Computed values

SiSn(001) surface (space group I2_13), H-capped slab of thickness 10.7 Å; DFT (PBEsol); calculated band gap: 0.00 eV
Co2NiCu3 (space group P3m1); PBEsol+DMFT; calculated band gap: 0.00 eV
NiS2, (100)-oriented slab, approximately 9 Å thick; HSE06 hybrid DFT; calculated band gap: 0.00 eV
HgTe (space group P42/mnm); WC; calculated band gap: 0.00 eV; vs experiment: HgTe (phase not stated): band gap = 0.0 eV (zero-gap material)
Ag2CdSnTe4 (space group Fmm2); TPSSh; calculated band gap: 0.48 eV
Ag4ZnIn2 (space group C2/m), (001) surface, 14.6 Å film; DFT-LDA; calculated band gap: 0.00 eV
Pt4Au, (101) film, about 10 Å thick ({531} on the underlying cubic axes), with Ni for the outermost Pt; HSE06 hybrid DFT; calculated band gap: 0.00 eV
BaSrCrO4(110) surface (space group P2_1/m), d_slab = 8.0 Å; DFT (PBEsol); calculated band gap: 0.55 eV
SrAgCu2 (space group R3m); DFT-LDA; calculated band gap: 0.00 eV
Na2TcI6 (space group R-3), ultrathin sheet, 1 ML; HSE06 hybrid DFT; calculated band gap: 0.00 eV
CdGeO3(001) surface (space group C2/c), d_slab = 7.9 Å; r2SCAN meta-GGA; calculated band gap: 1.55 eV
Y2PdGa (space group P4/mmm), (110) surface, 9.9 Å film; HISS; calculated band gap: 0.00 eV
NiSn6Bi (space group C2/m); HSE06 hybrid DFT; calculated band gap: 0.00 eV
RhNbO4 (space group I4_1md); HSE06 hybrid DFT; calculated band gap: 2.54 eV
Cd3Hg2SeTe4(100) surface (space group Imm2), d_slab = 6.8 Å; HSE06 hybrid DFT; calculated band gap: 1.71 eV
VMo (space group P4/nmm), (001) surface, 12.2 Å film; r2SCAN meta-GGA; calculated band gap: 0.00 eV
Ba6In4O10TeSe (space group I4/mmm); r2SCAN0; calculated band gap: 2.07 eV
MgHf4N5, (001)-oriented slab, roughly 9 Å in thickness, a {100} face of the cubic parent, outermost magnesium substituted with cadmium; HSE06 hybrid DFT; calculated band gap: 0.00 eV
TaAs (space group Cmcm); HSE06 hybrid DFT; calculated band gap: 0.00 eV
SrTl(110) surface (space group Pm-3m), d_slab = 14.2 Å; HSE06 hybrid DFT; calculated band gap: 0.00 eV
Ba2Cu6P3(10-10) surface (space group P-62m), d_slab = 20.0 Å; BEEF-vdW; calculated band gap: 0.00 eV
Ba2CaAg2S4(010) surface (space group C2/m), d_slab = 6.1 Å; HSE06 hybrid DFT; calculated band gap: 0.54 eV
LaCoPbGeSi (space group Imm2); PBEsol+DMFT; calculated band gap: 0.00 eV
Hf3Pd2NiGaAl2, (010)-oriented slab, t_film ≈ 12 Å, surface ∥ parent {10-10}_hex; optB88-vdW; calculated band gap: 0.00 eV